With r2SCAN on HSE06 geometries, we obtain for C on N's site next to a vacancy of B in h-BN (P63/mmc) (at the measured lattice, charge -1, spin 1/2, about C1 symmetry) (remark: a lower, rearranged state exists) a net spin on all the B atoms of 0.18 electrons, a net spin on all the C atoms of 0.61 electrons and a net spin on all the N atoms of 0.21 electrons.